Within PET-MAD-S 1.6 (machine-learned potential), a neutral vacant N site (VN) (site 4 of 5) in Ga1 In5 N5 Sb1 (P3m1, trigonal) (pure-element reservoirs, 36-atom supercell) is found to have a ΔE_f of 1.50 eV.